First-principles data

formula  system  theory  remark  internuclear distance of the titanium-chlorine bond [angstrom]  d(Ti–O_surf) [angstrom]  Δz above the uppermost heavy atom of the adsorbate-free surface [angstrom]
bare MgO(100)  Ti atom (bonded to 4 Cl, and to O of the surface) of intact adsorbed TiCl4, coverage 0.71 per nm²  r²SCAN+rVV10  a bond of the surface opens  2.32  1.77  2.3